Task: estimate the G0W0 from r2SCAN (with r2SCAN's spin-orbit coupling added) result for CsTl3F4 (Cm).
Answer: calculated least direct gap by G0W0 with spin-orbit coupling 5.43 eV and calculated excess of the least direct gap over the band gap by G0W0 with spin-orbit coupling 0.03 eV

Task: estimate the G0W0 from r2SCAN (with r2SCAN's spin-orbit coupling added) result for BiClO₂Sr (C2/m, No. 12).
Answer: calculated least direct gap by G0W0 with spin-orbit coupling 5.13 eV and calculated excess of the least direct gap over the band gap by G0W0 with spin-orbit coupling 0.11 eV

Task: estimate the G0W0 from r2SCAN (with r2SCAN's spin-orbit coupling added) result for BrClPd (P2₁, No. 4).
Answer: calculated least direct gap by G0W0 with spin-orbit coupling 1.99 eV and calculated excess of the least direct gap over the band gap by G0W0 with spin-orbit coupling 0.31 eV

Task: estimate the G0W0 from r2SCAN (with r2SCAN's spin-orbit coupling added) result for double perovskite Br₆Cs₂NaY.
Answer: calculated least direct gap by G0W0 with spin-orbit coupling 7.07 eV and calculated excess of the least direct gap over the band gap by G0W0 with spin-orbit coupling 0.00 eV